When a random alloy of Fe$_x$Pb$_{1-x}$Pt$_3$ (x = 0.75) (space group Pm$\bar{3}$m, #221) is calculated with r²SCAN, the mean nearest neighbour distances (Fe–Pt) is 2.76 Å and the mean nearest neighbour distances (Pb–Pt) is 2.86 Å.

When a random alloy of Sc2Te0.312Se2.688 (space group Fddd) is calculated with r²SCAN+rVV10, the mean nearest neighbour distances (Sc–Te) is 2.87 Å and the mean nearest neighbour distances (Sc–Se) is 2.70 Å.

When a random alloy of V$_3$Si$_{0.25}$Sn$_{0.75}$ (space group Pm$\bar{3}$n, #223) is calculated with r²SCAN, the mean nearest neighbour distances (V–Si) is 2.64 Å and the mean nearest neighbour distances (V–Sn) is 2.79 Å.

We ran r²SCAN+rVV10 on a random alloy of CdGe$_x$Si$_{1-x}$As$_2$ (x = 0.375) (space group I$\bar{4}$2d, #122) and found that its mean nearest neighbour distances (Ge–As) is 2.43 Å and its mean nearest neighbour distances (Si–As) is 2.36 Å.

We ran r²SCAN+rVV10 on a random alloy of Cd$_x$Mg$_{1-x}$Se (x = 0.636) (space group P6$_3$mc, #186) and found that its mean nearest neighbour distances (Cd–Se) is 2.64 Å and its mean nearest neighbour distances (Mg–Se) is 2.57 Å.

We ran r²SCAN+rVV10 on a random alloy of In0.5Ga0.5Se (space group P63/mmc) and found that its mean nearest neighbour distances (In–In) is 2.76 Å, its mean nearest neighbour distances (In–Ga) is 2.61 Å, its mean nearest neighbour distances (In–Se) is 2.64 Å, its mean nearest neighbour distances (Ga–Ga) is 2.47 Å and its mean nearest neighbour distances (Ga–Se) is 2.47 Å.

We ran r²SCAN on a random alloy of CuAl(S$_{1-x}$Se$_x$)$_2$ (x = 0.107) (space group I$\bar{4}$2d, #122) and found that its mean nearest neighbour distances (Cu–S) is 2.31 Å, its mean nearest neighbour distances (Cu–Se) is 2.43 Å, its mean nearest neighbour distances (Al–S) is 2.27 Å and its mean nearest neighbour distances (Al–Se) is 2.37 Å.

When a random alloy of Bi12Ti0.667Sn0.333O20 (space group I23) is calculated with r²SCAN, the mean nearest neighbour distances (Ti–O) is 1.83 Å and the mean nearest neighbour distances (Sn–O) is 1.96 Å.